First-principles data

According to DFT (r2SCAN), ordered K0.2Na0.8I (100) [I4/mmm] (9.3 Å film) has a ⟨dNN⟩ of 3.176 Å, a slab thickness between the outermost nuclei of 7.765 Å and a minimum distance between any two atoms of 3.088 Å.
According to DFT (r2SCAN), osmium incorporated on the ruthenium sublattice (Os_Ru) in MgRuIn2 [Cmcm] (1 in 6) has a lattice parameter along the a axis of 3.452 Å, a b-axis length of 10.46 Å, a lattice parameter c of 8.694 Å, an average distance from the dopant site to its 11 nearest neighbors of 2.918 Å and a lattice volume change on a per-atom basis of 0.154 %.
According to PBEsol+U, nickel incorporated on the cobalt sublattice (Ni_Co) in Cr2CoGaO6 [R3] (25% Ni) has a net magnetic moment of the simulation cell (spin only) of 25 Bohr magnetons and a max. atomic spin moment ms of 2.433 Bohr magnetons.
At the DFT (r2SCAN) level, TaNb5Cd4 [Cmmm] shows a mean bond length at the Nb site for 8-fold coordination of 2.873 Å.
According to hybrid DFT (HSE06), Ag4AlIn3Se8 [C2] has a volume per atom of 27.3 Å3/atom.
At the PBEsol+DMFT level, Cs2NiP2S6 [P21/c] shows a largest long-lived d-shell local moment in the paramagnetic state of 1.817 Bohr magnetons and a largest unscreened (instantaneous) d-shell local moment of 1.878 Bohr magnetons.
At the DFT (r2SCAN) level, the (010) surface of InGaB2As4 [P1] (3.7 Å film) shows an electron affinity of 3.93 eV.
At the PBEsol+D3(BJ) level, InAlTe3 (010) [P21/c] (12.2 Å film) (remark: doubtful: it includes the strain energy of another functional's geometry) shows a surface energy σ of 0.46 J/m2.
At the DFT (r2SCAN) level, TiTaW2 [Imm2] shows a lattice parameter along the a axis of 3.194 Å, a b-axis length of 4.536 Å, a lattice parameter c of 9.128 Å, a crystal density of 14.98 g/cm3, a ⟨dNN⟩ of 2.723 Å and a minimum distance between any two atoms of 2.668 Å.
Measurements on WP (MnP type, Pnma) find a density of 12.06 g/cm³ (direct density measurement). According to DFT (PBEsol), WP [P-6m2] has a lattice parameter along the a axis of 3.213 Å, a lattice parameter c of 3.194 Å, a crystal density of 12.49 g/cm3, a ⟨dNN⟩ of 2.448 Å and a mean bond length at the P site for 6-fold coordination of 2.448 Å.
According to DFT (PBEsol), the neutral zirconium vacancy (V_Zr) (site 2 of 3) in Zr10Ga6C [P-31m] (34-atom cell, from the pure elements) has an E_f of 2.54 eV.
According to DFT (r2SCAN), MoCr4 (100) [I4/m] (6.5 Å film) has a D(E) averaged from about 0.2 eV below to about 0.2 eV above EF of 1.141 states/eV per atom.